Simulation summary

r2SCAN on HSE06 geometries gives a phosphorus-on-aluminum substitution in 2H-aluminum nitride (charge +1, spin 1/2, about Cs symmetry, nucleus: Al with 4 N at 1.88 to 1.90 Å, 5.18 Å from the atom with the most spin, mean of 2 alike) (remark: this charge is never the stable one) an aluminum-27 nuclear quadrupole coupling eQV_zz/h of 1.80 MHz and an atomic spin population (Voronoi partitioning) of 0.004 electrons.

PBEsol on HSE06 geometries predicts that a vacancy of Al next to interstitial H in alpha-Al2O3 [R-3c] (charge 0, spin 1, about C1 symmetry, nucleus: Al with 6 O at 1.83 to 1.96 Å, 1.87 Å from the atom with the most spin) (remark: the ground state is unsure) has an aluminum-27 nuclear quadrupole coupling eQV_zz/h of -2.08 MHz and an atomic spin population (Voronoi partitioning) of -0.004 electrons.